Q: What does rev-vdW-DF2 give for the reaction Zn(C2H5)(hfac)* → Zn(hfac)* + C2H5* on Ru(0001) (hfac: hexafluoroacetylacetonate) (remark: this method puts whole depositions too far uphill)?
A: The ΔE_rxn (species adsorbed separately) is -0.36 eV.

Task: estimate the rev-vdW-DF2 result for Mo(C₂H₅)I₃* dissociation to Mo(C₂H₄)I₃* + H* at the (110) surface of molybdenum (remark: this method puts whole depositions too far uphill).
Answer: ΔE_rxn (species adsorbed separately) -0.72 eV